Calculated properties

- L12 Pt3Cd, biaxial ε_∥ = +0.8%, (001) plane: PBEsol volume 15.8 Å³ per atom
- K3SeH (Pm-3m): HSE06 volume 27.6 Å³ per atom